Calculations on F on the O site complexed with P on the Si site (F_O–P_Si) in zircon-type hafnium orthosilicate with HSE06 hybrid DFT (remark: the host may rearrange around F_O(-1); some electrons of P_Si(-3) may be the host's own) yield an association energy for F_O^-1 + P_Si^-3 → (F_O–P_Si)^-4 (positive = bound) of 1.53 eV.

With r2SCAN meta-GGA, we obtain for F on the O site complexed with a vacancy on the O sublattice (F_O–V_O) in o-hafnia (No. 29) an association energy for F_O^+1 + V_O^+2 → (F_O–V_O)^+3 (positive = bound) of -0.26 eV, an association energy for F_O^+1 + V_O^+1 → (F_O–V_O)^+2 (positive = bound) of -0.15 eV, an association energy for F_O^+1 + V_O^0 → (F_O–V_O)^+1 (positive = bound) of -0.01 eV, an association energy for F_O^+1 + V_O^-1 → (F_O–V_O)^0 (positive = bound) of 0.23 eV, an association energy for F_O^+1 + V_O^-2 → (F_O–V_O)^-1 (positive = bound) of 0.46 eV and an association energy for F_O^-1 + V_O^-2 → (F_O–V_O)^-3 (positive = bound) of 0.83 eV.

Calculations on Zn on the Ga site complexed with a vacancy on the As sublattice (Zn_Ga–V_As) in zincblende gallium(III) arsenide (No. 216) with r2SCAN meta-GGA (remark: the host may rearrange around Zn_Ga–v_As(-2); v_As can rearrange into a lower defect) yield an association energy for Zn_Ga^-1 + V_As^-1 → (Zn_Ga–V_As)^-2 (positive = bound) of 0.07 eV.

With PBE0, we obtain for Mg on Si's site next to N on O's site in alpha-quartz SiO2 (P3221) (remark: Mg_Si–N_O can rearrange into a lower defect; the host may rearrange around Mg_Si(0)) an association energy for Mg_Si^0 + N_O^+1 → (Mg_Si–N_O)^+1 (positive = bound) of 3.86 eV and an association energy for Mg_Si^0 + N_O^0 → (Mg_Si–N_O)^0 (positive = bound) of 2.81 eV.

Calculations on O on the N site complexed with a vacancy on the Si sublattice (O_N–V_Si) in sinoite (disilicon dinitride oxide) with r2SCAN meta-GGA (remark: O_N–v_Si(-3) may not be converged; O_N–v_Si can rearrange into a lower defect; v_Si(-4) may not be converged; v_Si can rearrange into a lower defect) yield an association energy for O_N^+1 + V_Si^-4 → (O_N–V_Si)^-3 (positive = bound) of 5.47 eV.

With HSE06 hybrid DFT, we obtain for Au on Si's site next to a vacancy of Si in diamond cubic Si (Fd-3m) (remark: the host may rearrange around v_Si(-2)) an association energy for Fermi energy at the conduction band edge (positive = bound) of 3.27 eV.

With PBE0, we obtain for F in an interstitial position complexed with F in an interstitial position (F_i–F_i) in c-indium(III) oxide (remark: F_i–F_i(0) can rearrange into a lower defect; F_i–F_i can rearrange into a lower defect; F_i can rearrange into a lower defect) an association energy for F_i^0 + F_i^0 → (F_i–F_i)^0 (positive = bound) of 0.12 eV.

With HSE06 hybrid DFT, we obtain for Be on the B site complexed with N on the B site (Be_B–N_B) in h-boron nitride an association energy for Be_B^0 + N_B^+1 → (Be_B–N_B)^+1 (positive = bound) of 2.36 eV, an association energy for Be_B^-1 + N_B^+1 → (Be_B–N_B)^0 (positive = bound) of 1.53 eV and an association energy for Be_B^-1 + N_B^0 → (Be_B–N_B)^-1 (positive = bound) of 0.24 eV.

With HSE06 hybrid DFT, we obtain for Ga on Zn's site next to Sn on Ga's site in InGaZnO4 (P2/m) (an ordered alloy) an association energy for Ga_Zn^+1 + Sn_Ga^+1 → (Ga_Zn–Sn_Ga)^+2 (positive = bound) of -0.37 eV.

With PBE0, we obtain for Sc on the Hf site complexed with W on the Hf site (Sc_Hf–W_Hf) in ordered Hf0.5Zr0.5O2 (No. 7) (ordered mixed crystal) an association energy for Sc_Hf^0 + W_Hf^+2 → (Sc_Hf–W_Hf)^+2 (positive = bound) of 0.16 eV, an association energy for Sc_Hf^-1 + W_Hf^+2 → (Sc_Hf–W_Hf)^+1 (positive = bound) of 0.43 eV, an association energy for Sc_Hf^-1 + W_Hf^+1 → (Sc_Hf–W_Hf)^0 (positive = bound) of 0.23 eV, an association energy for Sc_Hf^-1 + W_Hf^0 → (Sc_Hf–W_Hf)^-1 (positive = bound) of 0.03 eV and an association energy for Sc_Hf^-1 + W_Hf^-1 → (Sc_Hf–W_Hf)^-2 (positive = bound) of -0.07 eV.

With HSE06 hybrid DFT, we obtain for N on the O site complexed with a vacancy on the O sublattice (N_O–V_O) in A-lanthana (remark: N_O–v_O(+7) has rearranged away from the named sites; N_O–v_O(+7) may not be converged; the host may rearrange around N_O(+5); N_O(+5) may not be converged; a level of N_O–v_O may be missing) an association energy for N_O^+5 + V_O^+2 → (N_O–V_O)^+7 (positive = bound) of -0.87 eV.

Calculations on Mg on the Zr site complexed with Si on the Zr site (Mg_Zr–Si_Zr) in monoclinic zirconium dioxide with HSE06 hybrid DFT (remark: the host may rearrange around Mg_Zr–Si_Zr(0)) yield an association energy for neutral defects (positive = bound) of 1.02 eV.